Computed values

[LAK on r2SCAN geometries] amorphous indium gallium zinc oxide with an atomic ratio of In:Ga:Zn = 2:3:1, In atom (bonded to 7 O; to 6 O without the defect; 2.40 Å from the defect) at an O vacancy (charge +2; the missing O was bonded to 3 In and 1 Ga; nearest metals In at 2.4 Å, In at 2.4 Å, In at 2.5 Å, Ga at 2.6 Å and Ga at 2.6 Å) (remark: such values missed their lab check, which had only other elements; a learned potential made the glass; includes a lasting rearrangement of the glass): quadrupole coupling C_Q of ¹¹⁵In = -98 MHz